gaseous TeCl(NHtBu), name: (tert-butylamido)chlorotellurium by ωB97M-V//ωB97X-D3(BJ) (remark: not checked against measurements; spin-contaminated) → vertical electron detachment energy of the anion 3.00 eV
gaseous CoI(CO)3, name: tricarbonyliodocobalt by CCSD(T)//ωB97X-D3(BJ) (remark: not checked against measurements; spin-contaminated; probably a little low, as the bonds to iodine come out too short) → vertical electron detachment energy of the anion 2.73 eV
gaseous MoF5(hmds), name: (bis(trimethylsilyl)amido)pentafluoromolybdenum by ωB97M-V//ωB97X-D3(BJ) (remark: not checked against measurements; far from the other functionals) → vertical electron detachment energy of the anion 4.34 eV